Computed values

formula & symmetry & functional & speed of sound (shear waves, polycrystal) [km/s] & Θ$_{D}$ (elastic) [K] \\
\hline
AgAu2Cu5 & Cmmm & PET-MAD-S 1.6 (machine-learned potential) & 1.900 & 264.8 \\